Computed values

With r2SCAN+rVV10, we obtain for Ti-substituted Hf₀.₅Zr₀.₅O₂ with the tetragonal P42/nmc structure and an Ti cation fraction of 12.5% (clamped to the polar phase's (111) plane at +2% biaxial strain, in its own lowest orientation, one quasi-random Hf14Zr14Ti4O64 cell) (remark: the tetragonal cell is distorted, and is tetragonal only on average) an effective coordination number of O of 3.0 and a mean bond length of O of 2.092 Å.

Calculations on an individual In adatom at the Au(111) B-step with triangular microfacets with r2SCAN+rVV10 (remark: this method missed its lab check on barriers) yield a hopping barrier on the upper terrace of 0.073 eV, a hopping barrier along the step's foot of 0.183 eV, a barrier for descending the step by a hop, from its upper edge of 0.192 eV, a Ehrlich-Schwoebel barrier by a hop (descent saddle less terrace saddle) of 0.128 eV, a barrier for descending the step by exchange, from its upper edge of 0.181 eV and a Ehrlich-Schwoebel barrier by exchange (descent saddle less terrace saddle) of 0.118 eV.

With r²SCAN, we obtain for the C-F pair (interstitial C and F off-centre on a vacant Ir site) in Ir (Fm-3m) (108-site supercell) (remark: not checked against measurements; may include binding to the vacancy beside F; the interaction reaches far, so further shells and periodic images may matter; only an order of magnitude, with no vibrational entropy) a log10 of the equilibrium pairing constant (the pairs' concentration over the product of the lone atoms', all per host atom, in dilute solution at 100 °C) of 19.6 and a log10 of the equilibrium pairing constant (the pairs' concentration over the product of the lone atoms', all per host atom, in dilute solution at 400 °C) of 10.8.

With r²SCAN, we obtain for a Sn atom occupying a Ge lattice site complexed with an interstitial F atom (Sn_Ge–Fᵢ) in zinc-blende Si₀.₅Ge₀.₅ (an ordered alloy, charge -1, C3v symmetry, atom: the defect's F, with 1 Si as neighbours) (remark: may depend on the cell's size and k-points) an on-site force constant (stiffest axis, with all other atoms held) of 8.13 eV/Å², an on-site force constant (middle axis, with all other atoms held) of 4.43 eV/Å² and an on-site force constant (softest axis, with all other atoms held) of 4.40 eV/Å².

Calculations on the etch step (*Ge)2(*GeH)Ge(OH) + H2O(g) + H2O(g) → (*Ge)(*GeH)Ge(OH)2 + *GeH + H2O(g) (H2O breaking the Ge-Ge back bond, with a second H2O as the proton's relay) on Ge(100)-(2×1), with one H on each dimer atom (1.28 nm² cell) with r2SCAN+rVV10 (remark: its k-points omit Γ, so the gap may be too wide) yield a highest occupied level of the slab (before the step, relative to vacuum) of -4.93 eV, a lowest unoccupied level of the slab (before the step, relative to vacuum) of -3.55 eV and a highest occupied level of the slab (after the step, with any gaseous product gone, relative to vacuum) of -5.05 eV.

With r²SCAN, we obtain for an As atom occupying a Si lattice site complexed with a C interstitial (As_Si–Cᵢ) in 4H-SiC (in its lowest form at each charge) (remark: not checked against measurements) a lowest principal value of the elastic dipole (positive if it expands the crystal) (charge 0) of 9.0 eV, a middle principal value of the elastic dipole (positive if it expands the crystal) (charge 0) of 12.1 eV and a highest principal value of the elastic dipole (positive if it expands the crystal) (charge 0) of 38.9 eV.

With r2SCAN+rVV10, we obtain for adsorption structure of MoO₂Cl₂ on bare, non-hydroxylated m-ZrO₂(001) (coverage 0.93 per nm², intact) (remark: partly dissociated, with a bond stretched by over 18%; the surface is metastable, as it has a lower form; at best metastable, as a reacted form is lower in r2SCAN+rVV10; a bond of the surface opens) a net Bader charge on the adsorbate of -0.42 e and a vacuum level shift on adsorption of 0.81 eV.

With PBEsol on r2SCAN+rVV10 geometries, we obtain for a shorted capacitor of polar (Pca21) Hf0.5Zr0.5O2 (001) between ZrN(001) electrodes (8 cation planes thick, ordered alloy, rock-salt ZrN strained to fit the film, abrupt single-domain model, polarization counted from cubic fluorite) (remark: the same calculation in r2SCAN+rVV10 missed its lab check; includes any change in the interface's bonding) a change in the electron barrier on polarization switching (pointing away from the electrode minus toward it) of 0.05 eV.

Calculations on a C atom (in C2H5S; bonded to 2 H, C and S) of reacted EtSH (split into C2H5S (on Zn) and H (on O)) on clean wurtzite ZnO(10-10) (coverage 0.75 per nm²) with HSE06 ΔSCF on r2SCAN+rVV10 geometries (remark: its lab check passed, but had no case like this; other products may be lower) yield a core-level C 1s binding energy (from the vacuum level of the adsorbate-free surface, calibrated to one measured line) of 290.27 eV.

With r2SCAN molecular dynamics, we obtain for the recoil ejection of F from the surface of initially bare diamond(100), with symmetric dimers (2×1), then modified (added F: 4.0 per nm²) (kick along the outward normal to the F atom, which has 1 F-C bond to the surface and is outermost, 1.01 nm² cell at 0 K, one trajectory after a recoil of 5.59 eV) a greatest force pulling the F back of 4.41 eV/Å, a rise of the F at the greatest force of 0.44 Å, an angle of its flight from the normal (as the F comes clear) of 17 degrees, a kinetic energy of its lateral motion (as the F comes clear) of 0.06 eV, a kinetic energy of the slab (as the F comes clear) of 0.35 eV and a largest displacement in the slab (as the F comes clear) of 0.13 Å.

With RPBE on r2SCAN geometries, we obtain for a Hf atom occupying a Si lattice site (Hf_Si) in NiSi (Pnma, no. 62) (rich limits set by the pure elements or spontaneous vacancies, ignoring other compounds) (remark: not checked against measurements) a solution energy (Ni-rich, Hf from bulk Hf) of -0.21 eV and a solution energy (Si-rich, Hf from bulk Hf) of 0.72 eV.

Calculations on the reaction O-H* + TiCp(NMe2)3 → O-Ti(C5H5)(NMe2)2* + HNMe2 (first ligand exchange) on hydroxylated α-Al₂O₃(0001) surface bearing 15.3 bridging OH per nm² (1.37 nm² cell) with HSE06-D3(BJ)//r2SCAN+rVV10 (remark: not checked against measurements; other bonds change too) yield a reaction energy (from the separated reactants to the separated products) of -0.39 eV.

With binary-encounter-Bethe (BEB) theory on G0W0 levels//ωB97X-D3(BJ), we obtain for gaseous Ru(PhEt)(cod) (name: (1,5-cyclooctadiene)(ethylbenzene)ruthenium) (remark: not checked against measurements) an electron-impact ionization rate coefficient (Maxwellian electrons, kT = 2 eV) of 3.5e-15 m³/s, an electron-impact ionization rate coefficient (Maxwellian electrons, kT = 3 eV) of 1.9e-14 m³/s, an electron-impact ionization rate coefficient (Maxwellian electrons, kT = 5 eV) of 9.4e-14 m³/s and an electron-impact ionization rate coefficient (Maxwellian electrons, kT = 10 eV) of 4.1e-13 m³/s.

With HSE06 on r2SCAN geometries, we obtain for a Zn atom (bonded to 5 O; to 4 O without the defect; 2.49 Å from the defect) at interstitial H (charge -1; as a hydroxyl; nearest metals Zn at 2.4 Å, Zn at 2.5 Å, Zn at 2.5 Å, Zn at 2.5 Å and In at 3.1 Å) in amorphous In-Zn oxide (In:Zn = 1:2) (remark: such values missed their lab check; a learned potential made the glass; it may ionize in a larger cell; metals trap two of the electrons, and in HSE06 such forms are almost never as stable as charge +1; includes a lasting rearrangement of the glass) a quadrupole coupling C_Q of ⁶⁷Zn of -18.6 MHz.

With r2SCAN+rVV10, we obtain for a cluster of 5 Fe atoms on Si(111) with each top Si atom bonded to one CH₃ (lowest form found, unreacted with the surface) (remark: this method missed its lab check; may include a change of the surface itself; an atom lies within the surface; the lowest form lies wholly beneath the top layer; the flat form isn't level) a binding energy per atom against isolated adatoms (positive if bound) of 0.22 eV, an energy to detach one atom as an isolated adatom of 0.34 eV, an energy per atom relative to the bulk metal of 1.45 eV, a binding energy per atom against free atoms (positive if bound) of 3.43 eV and an energy to split into adsorbed clusters of 3 and 2 atoms of 0.45 eV.

Calculations on a Si vacancy near the interface of Si2N2O on Si(001) (0.9 Å into the Si from interface 1, at a site bonded to 2 N + 2 Si) with HSE (remark: one site in one model; one charge is only metastable; a nearby site is lower; a lower state of another sort isn't counted; includes a wider rearrangement of the stack; its rebonding leaves an atom further out short of a bond; not converged with the cell's size; this method missed its lab check; includes rebonding) yield a vertical level above valence band of Si (charge -3 to -2) of 1.20 eV, a relaxation energy after the vertical transition (charge -3 to -2) of 0.53 eV and a mass-weighted displacement ΔQ between the charge states (-2/-3) of 23.1 amu^½ Å.

With optB86b-vdW on r2SCAN geometries, we obtain for a Ge atom occupying a N lattice site (Ge_N) in TaN (P-6m2, no. 187) (rich limits set by the pure elements or spontaneous vacancies, ignoring other compounds) (remark: not checked against measurements; may not be converged with the cell's size) a solution energy (Ta-rich, Ge from bulk Ge) of 4.26 eV and a solution energy (N-rich, Ge from bulk Ge) of 6.92 eV.

With ωB97M-V//r2SCAN+rVV10, we obtain for the reaction Ni(PMe3)2* + 2 F* → Ni vacancy + NiF2(PMe3)2(g) at a top Ni atom (originally bonded to 5 F) on NiF2(110) (1.20 nm² cell) (remark: not checked against measurements) a desorption energy of the etch product of 4.52 eV.

Calculations on CH₂C(CH₂)NC adsorbed at 8.6 SiCl nm⁻² precoverage on the Ni-terminated δ-Ni₂Si(100) surface (axes b<a<c) (1.05 nm² cell) with rev-vdW-DF2 (remark: the layer has a lower arrangement that the search missed) yield a net Bader charge on the adsorbate of 0.03 e, a work function change on adsorption of -0.10 eV and a highest harmonic wavenumber of the adsorbate of 3191 cm-1.

Calculations on *CH₃CH₂OH → *CH₃CHOH + *H on CH₂CHCH₂*-precovered Ru(0001), 2.9 CH₂CHCH₂* nm⁻² (1.02 nm² cell) with rev-vdW-DF2 yield a C-H distance in the transition state (breaking bond) of 1.51 Å, a magnitude of the transition state's imaginary frequency (rigid slab) of 924 cm-1, a net Bader charge on the adsorbate in the transition state of -0.17 e and a zero-point correction to the forward barrier of -0.15 eV.

Calculations on the reaction O-H* + AlMe3 → O-AlMe2* + CH4 (first ligand exchange) on OH/H-terminated AlN(10-10) (one OH per surface Al, one H per surface N) (0.93 nm² cell) with r2SCAN+rVV10 yield a H-C distance at the transition state (a bond that the reaction forms) of 1.67 Å, a Al-O distance at the transition state (a bond that the reaction forms) of 1.93 Å, a O-H distance at the transition state (a bond that the reaction breaks) of 1.05 Å, a Al-C distance at the transition state (a bond that the reaction breaks) of 2.16 Å and a lower bound on the transition state's imaginary frequency of 353 cm-1.

With CCSD(T)//ωB97X-D3(BJ), we obtain for gaseous NiO(OH) (name: hydroxooxonickel) (remark: not checked against measurements; this method's vertical and adiabatic electronic energies are in an impossible order, so at least one is poor) a vertical ionization energy of 10.66 eV.

With HSE, we obtain for an O atom (bonded to 1 Zr at 1.93 Å and 1 Hf at 1.94 Å with an angle of 126°; 2.5 Å from the defect's centre; 0.5 Å into the orthorhombic Hf0.5Zr0.5O2 from the interface) at an O vacancy (charge 0; 3.0 Å into the orthorhombic Hf0.5Zr0.5O2 from the interface) in a stack of orthorhombic Hf0.5Zr0.5O2(100) on amorphous SiO2 (remark: one small model of the interface; the alloy is an ordered stand-in) an intrinsic-atomic-orbital (IAO) charge of O (ground state) of -0.69 e.

With r2SCAN ΔSCF on r2SCAN+rVV10 geometries, we obtain for a surface Hf atom (bonded to 5 O and F, and to Ru of the adsorbate; 3.3 Å below the adsorbate-free surface's top heavy atom) beside intact adsorbed RuCp2 on amorphous HfO₂ bearing 6.7 fluorine atoms per square nanometer (coverage 0.84 per nm²) (remark: its lab check passed, but had no case like this; one small patch, and a learned potential made the glass; the surface is metastable, as it has a lower form; its calibration, in a metal, may not carry over; less sure for a transition metal in a compound) a core-level Hf 4f7/2 binding energy (from the vacuum level of the adsorbate-free surface, calibrated to one measured line) of 22.57 eV.